formula, case, method, remark, initial-state In 1s binding-energy shift (relative to its element's mean in the defect-free film) [eV], initial-state In 1s binding-energy shift (relative to the same atom without the defect) [eV]
InGaZnO4 in the amorphous phase, "In atom (bonded to 6 O; 2.56 Å from the defect) at interstitial H (charge -1; as a hydroxyl; nearest metals Zn at 2.4 Å, Zn at 2.5 Å, In at 2.6 Å, Zn at 3.0 Å and Ga at 3.4 Å)", r2SCAN, "not checked against measurements; a learned potential made the glass; metals trap two of the electrons, and in HSE06 such forms are almost never as stable as charge +1; without the cell's charged background, about 0.2 eV higher per unit of positive charge; with the core hole its sign may differ", -0.14, -0.51